Calculated properties

cubic SnCuSb [F-43m, #216]
functional: PET-OMAD-S (machine-learned potential)
polycrystalline shear modulus in the Voigt-Reuss-Hill approximation: 8.09 GPa
isotropic Young's modulus in the Voigt–Reuss–Hill (VRH) scheme: 23.39 GPa
c11: 112.0 GPa
c12: 52.44 GPa
c44: 1.94 GPa
Voigt-Reuss-Hill Poisson ratio ν_VRH: 0.446

hexagonal Ir3Re [P6_3/mmc, #194]
functional: SevenNet-0 (machine-learned potential)
polycrystalline shear modulus in the Voigt-Reuss-Hill approximation: 52.17 GPa
isotropic Young's modulus in the Voigt–Reuss–Hill (VRH) scheme: 148.5 GPa
c11: 367.9 GPa
c12: 279.7 GPa
c13: 293.2 GPa
c33: 440.4 GPa

hexagonal Zn5Cd [P-62m, #189]
functional: PET-OMat-S (machine-learned potential)
polycrystalline shear modulus in the Voigt-Reuss-Hill approximation: 11.19 GPa
isotropic Young's modulus in the Voigt–Reuss–Hill (VRH) scheme: 31.58 GPa
c11: 65.66 GPa
c12: 47.73 GPa
c13: 56.21 GPa
c33: 96.72 GPa

trigonal LuCaNaF6 [P3, #143]
functional: PET-MAD-S 1.6 (machine-learned potential)
polycrystalline shear modulus in the Voigt-Reuss-Hill approximation: 48.61 GPa
isotropic Young's modulus in the Voigt–Reuss–Hill (VRH) scheme: 122.8 GPa
c11: 146.6 GPa
c12: 53.13 GPa
c13: 58.15 GPa
c33: 147.5 GPa

tetragonal CaLiBN2 [I-4m2, #119]
functional: r2SCAN
polycrystalline shear modulus in the Voigt-Reuss-Hill approximation: 11.76 GPa
isotropic Young's modulus in the Voigt–Reuss–Hill (VRH) scheme: 33.27 GPa
c11: 76.62 GPa
c12: 65.51 GPa
c13: 50.87 GPa

hexagonal MoNiSb2 [P6_3/mmc, #194]
functional: MACE-MPA-0 (machine-learned potential)
polycrystalline shear modulus in the Voigt-Reuss-Hill approximation: 66.94 GPa
isotropic Young's modulus in the Voigt–Reuss–Hill (VRH) scheme: 172.5 GPa
c11: 192.0 GPa
c12: 96.78 GPa
c13: 105.6 GPa
c33: 230.9 GPa

monoclinic Bi2CuAu2Co [C2/m, #12]
functional: PET-OMat-S (machine-learned potential)
polycrystalline shear modulus in the Voigt-Reuss-Hill approximation: 23.62 GPa
isotropic Young's modulus in the Voigt–Reuss–Hill (VRH) scheme: 64.54 GPa
maximum zone-centre vibrational frequency of the computational cell: 192.9 cm-1
Voigt-Reuss-Hill Poisson ratio ν_VRH: 0.366
longitudinal acoustic velocity (polycrystalline average): 2.963 km s⁻¹
polycrystalline transverse sound velocity: 1.361 km s⁻¹

tetragonal MgB2SiN4 [I-42m, #121]
functional: PBEsol
polycrystalline shear modulus in the Voigt-Reuss-Hill approximation: 161.8 GPa
isotropic Young's modulus in the Voigt–Reuss–Hill (VRH) scheme: 403.2 GPa
c11: 393.6 GPa
c12: 190.2 GPa
c13: 187.9 GPa

orthorhombic aluminum telluride [Imm2, #44]
functional: PBEsol
polycrystalline shear modulus in the Voigt-Reuss-Hill approximation: 16.59 GPa
isotropic Young's modulus in the Voigt–Reuss–Hill (VRH) scheme: 41.13 GPa
Voigt-Reuss-Hill Poisson ratio ν_VRH: 0.240
longitudinal acoustic velocity (polycrystalline average): 3.233 km s⁻¹
polycrystalline transverse sound velocity: 1.892 km s⁻¹

triclinic SnIn2MgAs4 [P1, #1]
functional: PET-MAD-S 1.6 (machine-learned potential)
polycrystalline shear modulus in the Voigt-Reuss-Hill approximation: 22.94 GPa
isotropic Young's modulus in the Voigt–Reuss–Hill (VRH) scheme: 60.05 GPa
maximum zone-centre vibrational frequency of the computational cell: 305.1 cm-1
energy difference ΔE with respect to the I-42m ordered configuration: 3.264 meV atom⁻¹
Voigt-Reuss-Hill Poisson ratio ν_VRH: 0.309
longitudinal acoustic velocity (polycrystalline average): 4.088 km s⁻¹

Mg2SnSe4 [I-42m]
functional: PET-MAD-S 1.6+D3(BJ) (machine-learned potential)
polycrystalline shear modulus in the Voigt-Reuss-Hill approximation: 14.55 GPa
isotropic Young's modulus in the Voigt–Reuss–Hill (VRH) scheme: 37.57 GPa
c11: 40.79 GPa
c12: 18.67 GPa
c13: 28.00 GPa
c33: 44.00 GPa

Li5HCl4 [I4/mmm]
functional: PET-MAD-S 1.6 (machine-learned potential)
polycrystalline shear modulus in the Voigt-Reuss-Hill approximation: 22.60 GPa
isotropic Young's modulus in the Voigt–Reuss–Hill (VRH) scheme: 54.98 GPa
c11: 69.39 GPa
c12: 13.33 GPa
c13: 19.37 GPa
c33: 49.89 GPa